DFT results

Formula	Space group	System	Method	Result
YScPd2	Fm-3m	-	DFT (r2SCAN)	DOS near E_F (about ±0.2 eV) 0.602 states/eV per atom; ⟨v_F⟩ 6.642 10⁵ m/s
La2AgGa2	P4/mbm	(100) slab, 14.2 Å film	r2SCAN+D3(BJ)	DOS near E_F (about ±0.2 eV) 0.958 states/eV per atom